Calculated properties

Ag4CdHgBr8 in No. 38 by optB88-vdW => formation energy from the elements -0.8 eV atom⁻¹
Pb7Si in P-4m2 by LDA (remark: doubtful: it includes the strain energy of another functional's geometry) => formation energy from the elements 0.4 eV atom⁻¹
CsKSn2As2 in P3m1 by PBEsol => formation energy from the elements -0.4 eV atom⁻¹
FePd2Co2Pt4 in No. 8 by r2SCAN => formation energy from the elements -0.2 eV atom⁻¹